Computed values

We ran PET-MAD-S 1.6 (machine-learned potential) on CaGeTe2 (space group R-3m) and found that its bulk modulus K is 43 GPa. We ran r2SCAN on iridium(III) fluoride (IrF₃) (space group R3̄c) and found that its bulk modulus K is 69 GPa. When MoCuZn (space group P4mm) is calculated with PET-OMAD-S (machine-learned potential), the bulk modulus K is 158 GPa. When Ta₄WRu (space group P4/mmm) is calculated with MACE-MPA-0 (machine-learned potential), the bulk modulus K is 286 GPa. When Zn₄S₂SeTe (space group I4̄2m) is calculated with PBEsol, the bulk modulus K is 66 GPa. When Sc₂Hf₂O₇ (space group C2/m) is calculated with MACE-MPA-0 (machine-learned potential) (remark: doubtful: the cell is unstable against strain in DFT), the bulk modulus K is 125 GPa. When Na₆OTe₂ (space group Fm3̄m) is calculated with MACE-MPA-0 (machine-learned potential), the bulk modulus K is 24 GPa. We ran PBEsol on CaRuCoAs2 (space group I-4m2) and found that its bulk modulus K is 67 GPa. We ran HSE06 on ZrVSn (space group I4/mmm) and found that its bulk modulus K is 136 GPa. When BaMgPt₂In (space group I4̄m2) is calculated with PET-MAD-S 1.6 (machine-learned potential), the bulk modulus K is 74 GPa. When Sn3Ge3Pb2 (space group R3m) is calculated with PET-OMAD-S (machine-learned potential), the bulk modulus K is 42 GPa. We ran PBEsol on Mg₃Hf₂ZrPd₆ (space group Immm) and found that its bulk modulus K is 140 GPa.